Simulation summary

formula  symmetry  functional  remark  formation enthalpy [eV/atom]  experiment
SnSiP2  Cm  DFT-LDA  doubtful: it includes the strain energy of another functional's geometry  0.0  -
LaZnAuAg  R3m  HSE06 hybrid DFT  -  -0.4  -
SnC2N4  Pn-3m  GGA-PBEsol  -  0.4  -
MgBe4CdTe6  P3  optPBE-vdW  -  -0.4  -
K2ZnO2  I4/mmm  PBEsol+D3(BJ)  -  -1.5  -
Hf2TaVC4  I4/mmm  GGA-PBEsol  -  -0.7  -
In2BP3  I-4m2  GGA-PBEsol  -  0.1  -
Ca2AuAs  Fm-3m  r2SCAN meta-GGA  -  -1.1  -
YScCS  R3m  r2SCAN+SOC  -  -1.6  -
HfRhPtSi  I-4m2  GGA-PBEsol  -  -0.8  -
wurtzite AlP  P63mc  HSE06 hybrid DFT  doubtful: it includes the strain energy of another functional's geometry  -0.7  AlP (F-43m): formation enthalpy = -166.5 kJ/mol (single crystal, 298 K)
Ti2InN  R3m  HSE06 hybrid DFT  doubtful: it includes the strain energy of another functional's geometry  -1.1  -
Ga3Al4P7  R3m  OFR2  doubtful: it includes the strain energy of another functional's geometry  -0.6  -
Ti6NbMoC4  R3m  SevenNet-l3i5 (machine-learned potential)  -  -0.6  -
Mg3Zn3S2Se4  Cm  GGA-PBEsol  -  -1.0  -
MoNi3  R-3m  r2SCAN meta-GGA  -  0.2  -